Simulation summary

beta-Ga2O3 (010) (clean surface), F atom (in F3Si; bonded to Si, and to Ga of the surface) of reacted SiF4 (split into F3Si (on Ga and O) and F (on Ga)), surface coverage 0.73 nm⁻²; PBEsol ΔSCF on r2SCAN+rVV10 geometries (remark: its lab check passed, but had no case like this; the surface is metastable, as it has a lower form; other products may be lower); E_B(F 1s) (adsorbate-free surface E_vac = 0, calibrated to one experimental line): 693.69 eV
monoclinic HfO2(001) between Ti3AlC(001) electrodes, added F atom (bonded to 2 Hf at 2.08 Å with an angle of 142°; 2.7 Å into the monoclinic HfO2(001) from the electrode's outer plane) at F on O's site (2.7 Å into the monoclinic HfO2(001) from the electrode's outer plane) in a stack; LAK ΔSCF on r2SCAN geometries (remark: atoms' shifts narrowly missed their lab check; one small model of the interface; atoms move off their sites; the stack's own moments are left out; the oxide's binding energies are probably too high); F 1s BE (vs. E_F, calibrated to one measured line): 686.10 eV